With PBEsol, we obtain for YTi2Rh2 (I4/mmm) a cell volume per atom of 19 Å^3/atom.
Calculations on the (010) facet of CaAs₂ (Pnma) (film thickness 3.8 Å) with PBEsol yield an ionization potential of 4.3 eV.